Simulation summary

TaW5Mo4 (P4/mmm, no. 123) by PET-OMAD-S (machine-learned potential) (remark: without LO-TO splitting) -> top optical phonon 260 cm⁻¹
In2Zn2O5 (P-3m1, no. 164), on the lattice of Sc2Zn2O5 by TASK (remark: doubtful) -> hole mass (harmonic mean over directions) 1.733 m_e
C10H14N4NiO10 (P-1), at 6 GPa by r²SCAN+rVV10 -> mean electron mass 3.79 electron masses
Zr3Pt4P4 (I-42m, no. 121) by LDA -> hole mass (harmonic mean over directions) 0.276 m_e